First-principles data

Formula	Symmetry	Case	Functional	Result
bixbyite In2O3	Ia-3	Al on In's site next to Mo on In's site, charge +1, spin 1, on the In site with 6 O at a mean 2.18 Å and the In site with 6 O at a mean 2.19 Å, about C1 symmetry, nucleus: In with 6 O at 2.13 to 2.28 Å, 3.31 Å from the atom with the most spin	r²SCAN on HSE06 geometries	¹¹⁵In nuclear quadrupole coupling constant -125 MHz; atomic spin population (Voronoi partitioning) 0.008 electrons
monoclinic IGZO	P2/m	Li_Zn-Li_Zn pair, Ga and Zn ordered in rows, charge -1, spin 1/2, about Cs symmetry, nucleus: In with 6 O at 2.14 to 2.26 Å, 3.06 Å from the atom with the most spin	hybrid DFT (HSE06)	¹¹⁵In nuclear quadrupole coupling constant 221 MHz; η 0.56; atomic spin population (Voronoi partitioning) -0.002 electrons; s contribution to the site's PAW-sphere spin magnetisation -0.001 electrons; p contribution to the site's PAW-sphere spin magnetisation -0.002 electrons